Simulation summary

| compound | system | theory | remark | upper bound on log10(k∞/s⁻¹) at 200 °C | upper bound on log10(k∞/s⁻¹) at 300 °C | upper bound on log10(k∞/s⁻¹) at 400 °C |
|---|---|---|---|---|---|---|
| gas-phase reaction BCl2(acac) → BCl2 + acac | acac: acetylacetonato | a collision-limit estimate on ωB97M-V//PBE0-D3(BJ) | not checked against measurements | -41.5 | -30.6 | -22.9 |
| gas-phase reaction Pt(C5Me5)Me3 → Pt(C5Me5)Me2 + Me | - | a collision-limit estimate on PBE0-D3(BJ) | not checked against measurements | -4.2 | -0.2 | 2.6 |
| gas-phase reaction GaCl2(StBu) → GaCl2 + StBu | - | a collision-limit estimate on PBE0-D3(BJ) | not checked against measurements | -15.5 | -9.4 | -5.0 |
| the gas-phase reaction GeCp2 → GeCp + Cp | - | a collision-limit estimate on ωB97M-V//PBE0-D3(BJ) | not checked against measurements | -10.3 | -5.1 | -1.4 |
| gas-phase reaction Cr(dmamp)3 → Cr(dmamp)2 + dmamp | dmamp: 1-dimethylamino-2-methyl-2-propoxo | a collision-limit estimate on ωB97M-V//PBE0-D3(BJ) | not checked against measurements | -9.6 | -3.9 | 0.0 |
| gas-phase reaction WF5(NEtMe) → WF5 + NEtMe | - | a collision-limit estimate on ωB97M-V//PBE0-D3(BJ) | not checked against measurements; unsure, as CCSD(T) disagrees | -11.0 | -5.6 | -1.7 |
| the gas-phase reaction Ga(NH2)2(NMe2) → Ga(NH2)(NMe2) + NH2 | - | a collision-limit estimate on ωB97M-V//PBE0-D3(BJ) | not checked against measurements | -22.7 | -15.5 | -10.5 |
| gas-phase reaction MnCp(CO)2(PF3) → MnCp(CO)(PF3) + CO | - | a collision-limit estimate on CCSD(T)//PBE0-D3(BJ) | not checked against measurements; a ground state's spin is unsure | -7.0 | -2.5 | 0.8 |
| gas-phase reaction In(tBu)Cl2 → InCl2 + tBu | - | a collision-limit estimate on r²SCAN-D4//PBE0-D3(BJ) | not checked against measurements | -1.4 | 2.3 | 4.8 |
| the gas-phase reaction TaCl4(NEt2) → TaCl3(NEt2) + Cl | - | a collision-limit estimate on r²SCAN-D4//PBE0-D3(BJ) | not checked against measurements | -23.8 | -16.6 | -11.6 |
| gas-phase reaction W(CO)5(thf) → W(CO)5 + THF | thf: tetrahydrofuran | a collision-limit estimate on ωB97M(2)//PBE0-D3(BJ) | not checked against measurements | 4.3 | 6.8 | 8.6 |
| the gas-phase reaction Ga(CH2SiMe3)Cl2 → GaCl2 + CH2SiMe3 | - | a collision-limit estimate on r²SCAN-D4//PBE0-D3(BJ) | not checked against measurements | -13.3 | -7.5 | -3.4 |
| the gas-phase reaction AlMe2I → AlMe2 + I | - | a collision-limit estimate on r²SCAN-D4//PBE0-D3(BJ) | not checked against measurements | -22.8 | -16.0 | -11.2 |
| gas-phase reaction SiMe3(OtBu) → SiMe2(OtBu) + Me | - | a collision-limit estimate on PBE0-D3(BJ) | not checked against measurements | -22.3 | -15.1 | -10.1 |
| gas-phase reaction Zn(Me-amd)2 → Zn(Me-amd) + Me-amd | Me-amd: N,N'-dimethylacetamidinato | a collision-limit estimate on ωB97M-V//PBE0-D3(BJ) | not checked against measurements; unsure, as CCSD(T) disagrees | -19.5 | -12.5 | -7.7 |
| gas-phase reaction IrCp(CO)(thf) → IrCp(thf) + CO | thf: tetrahydrofuran | a collision-limit estimate on ωB97M(2)//PBE0-D3(BJ) | not checked against measurements | -12.7 | -7.1 | -3.3 |
| gas-phase reaction Cr(CO)5(NH3) → Cr(CO)4(NH3) + CO | - | a collision-limit estimate on CCSD(T)//PBE0-D3(BJ) | not checked against measurements; the program warned about an electronic state | 2.9 | 5.7 | 7.6 |
| gas-phase reaction NbF4(SH) → NbF4 + SH | - | a collision-limit estimate on ωB97M-V//PBE0-D3(BJ) | not checked against measurements | -11.0 | -6.0 | -2.5 |
| gas-phase reaction Ti(SMe)4 → Ti(SMe)3 + SMe | - | a collision-limit estimate on CCSD(T)//PBE0-D3(BJ) | not checked against measurements | -14.6 | -8.8 | -4.7 |
| the gas-phase reaction PF5 → PF4 + F | - | a collision-limit estimate on PBE0-D3(BJ) | not checked against measurements | -39.2 | -29.2 | -22.1 |
| gas-phase reaction AlH2(tBu) → AlH2 + tBu | - | a collision-limit estimate on ωB97M(2)//PBE0-D3(BJ) | not checked against measurements | -13.7 | -8.1 | -4.2 |
| gas-phase reaction AsCl2(SH) → AsCl2 + SH | - | a collision-limit estimate on ωB97M-V//PBE0-D3(BJ) | not checked against measurements | -9.3 | -4.7 | -1.5 |
| gas-phase reaction YCl3(NHMe2) → YCl3 + HNMe2 | - | a collision-limit estimate on r²SCAN-D4//PBE0-D3(BJ) | not checked against measurements | 0.6 | 3.6 | 5.8 |
| gas-phase reaction HfCl2(OiPr)2 → HfCl(OiPr)2 + Cl | - | a collision-limit estimate on r²SCAN-D4//PBE0-D3(BJ) | not checked against measurements | -39.8 | -29.9 | -23.0 |
| gas-phase reaction Cr(CO)5(OH2) → Cr(CO)5 + H2O | - | a collision-limit estimate on PBE0-D3(BJ) | not checked against measurements; a structure keeps a stray imaginary mode | 8.7 | 10.0 | 11.0 |
| gas-phase reaction SbCl → Sb + Cl | - | a collision-limit estimate on ωB97M-V//PBE0-D3(BJ) | not checked against measurements | -19.2 | -13.3 | -9.2 |
| gas-phase reaction SnMe3(dmae) → SnMe3 + dmae | dmae: 2-dimethylaminoethoxo | a collision-limit estimate on ωB97M(2)//PBE0-D3(BJ) | not checked against measurements | -19.5 | -12.6 | -7.7 |
| gas-phase reaction RuCpEt(CO)2 → RuEt(CO)2 + Cp | - | a collision-limit estimate on CCSD(T)//PBE0-D3(BJ) | not checked against measurements | -23.3 | -15.6 | -10.3 |
| gas-phase reaction YCp2(SMe) → YCp2 + SMe | - | a collision-limit estimate on r²SCAN-D4//PBE0-D3(BJ) | not checked against measurements | -22.5 | -15.3 | -10.2 |
| the gas-phase reaction ZrCl3(NHiPr) → ZrCl3 + NHiPr | - | a collision-limit estimate on ωB97M(2)//PBE0-D3(BJ) | not checked against measurements | -25.2 | -17.3 | -11.8 |
| gas-phase reaction MoCl5(OSiMe3) → MoCl5 + OSiMe3 | - | a collision-limit estimate on ωB97M(2)//PBE0-D3(BJ) | not checked against measurements | -9.9 | -4.7 | -1.0 |
| gas-phase reaction AlMe(NMe2)2 → AlMe(NMe2) + NMe2 | - | a collision-limit estimate on CCSD(T)//PBE0-D3(BJ) | not checked against measurements | -23.0 | -15.6 | -10.4 |